Formula  Case  Functional  Remark  Result
bare Ta(110)  ordered monolayer of the thiol C8H18S (R-SH → RS* + ½ H2, R = octyl), 4.35 molecules per nm², 1 per cell  r²SCAN+rVV10 on rev-vdW-DF2 geometries  this kind of calculation missed its lab check; such changes were mostly too negative  change in work function on coating -2.59 eV
unmodified TiN (100) surface  ordered monolayer of the sulfonic acid C12H26O3S (R-SO3H → RSO3* + ½ H2, R = dodecyl), grafting density 3.74 molecules/nm², 1 per simulation cell  optB88-vdW on rev-vdW-DF2 geometries  this kind of calculation missed its lab check; such changes were mostly too negative; noisy by about 0.05 eV  change in work function on coating 1.15 eV
(-111) face of bare monoclinic HfO<sub>2</sub>  ordered monolayer of the alcohol C18H38O (R-OH → RO* + H*, R = octadecyl, H* on a surface anion), grafting density 2.29 molecules/nm², 1 per simulation cell  rev-vdW-DF2  this kind of calculation missed its lab check; such changes were mostly too negative  change in work function on coating (the step in the vacuum level, with no band bending) -0.62 eV
bare Ru(0001) substrate  ordered monolayer of the phosphonic acid C2H7O3P (R-PO(OH)2 → RPO3H* + ½ H2, R = ethyl), grafting density 3.17 molecules/nm², 1 per simulation cell  optB88-vdW on rev-vdW-DF2 geometries  this kind of calculation missed its lab check; such changes were mostly too negative; noisy by about 0.05 eV  change in work function on coating -2.31 eV
bare Cu(111) substrate  ordered monolayer of the alkyne C8H6 (R-C≡CH → RCC* + ½ H2, R = phenyl), grafting density 5.21 molecules/nm², 2 per simulation cell  optB88-vdW on rev-vdW-DF2 geometries  this kind of calculation missed its lab check; such changes were mostly too negative; noisy by about 0.05 eV  change in work function on coating -1.76 eV
Si(111), with one H on each top Si atom  ordered monolayer of the alkene C8H8 (Si-H* + R-CH=CH2 → Si-CH2CH2R*, R = phenyl), 3.91 molecules per nm², 2 per cell  rev-vdW-DF2  this kind of calculation missed its lab check; such changes were mostly too negative  change in work function on coating (the step in the vacuum level, with no band bending) -0.51 eV
bare Co(0001) substrate  ordered monolayer of the amine C18H39N (R-NH2 → RNH2*, R = octadecyl), grafting density 4.76 molecules/nm², 1 per simulation cell  BEEF-vdW on rev-vdW-DF2 geometries  this kind of calculation missed its lab check; such changes were mostly too negative  change in work function on coating -2.88 eV
bare Ag(111)  ordered monolayer of the thiol C10H5F17S (R-SH → RS* + ½ H2, R = 1H,1H,2H,2H-perfluorodecyl), 2.78 molecules per nm², 1 per cell  optB88-vdW on rev-vdW-DF2 geometries  this kind of calculation missed its lab check; without the metal adatoms that real thiolates bind; such changes were mostly too negative; noisy by about 0.05 eV  change in work function on coating 0.42 eV
hydroxylated α-Al2O3(0001), with 15.3 bridging OH per nm²  ordered monolayer of the aminosilane C12H29NSi (O-H* + R-SiMe2(NMe2) → O-SiMe2R* + HNMe2, R = octyl), 2.56 molecules per nm², 2 per cell  BEEF-vdW on rev-vdW-DF2 geometries  this kind of calculation missed its lab check; such changes were mostly too negative  change in work function on coating (the step in the vacuum level, with no band bending) 0.36 eV
bare monoclinic ZrO2(-111)  ordered monolayer of the phosphonic acid C6H7O3P (R-PO(OH)2 → RPO3H* + H*, R = phenyl, H* on a surface anion), 2.25 molecules per nm², 1 per cell  r²SCAN+rVV10 on rev-vdW-DF2 geometries  this kind of calculation missed its lab check; such changes were mostly too negative; protons moved, so the layer isn't quite the equation's product  change in work function on coating (the step in the vacuum level, with no band bending) -1.17 eV
bare wurtzite ZnO(10-10)  ordered monolayer of the thiol C18H38S (R-SH → RS* + H*, R = octadecyl, H* on a surface anion), grafting density 2.98 molecules/nm², 1 per simulation cell  optB88-vdW on rev-vdW-DF2 geometries  this kind of calculation missed its lab check; such changes were mostly too negative  change in work function on coating (the step in the vacuum level, with no band bending) -1.18 eV
bare W(110) substrate  ordered monolayer of the sulfonic acid C8H18O3S (R-SO3H → RSO3* + ½ H2, R = octyl), grafting density 3.54 molecules/nm², 1 per simulation cell  BEEF-vdW on rev-vdW-DF2 geometries  this kind of calculation missed its lab check; such changes were mostly too negative  change in work function on coating -2.99 eV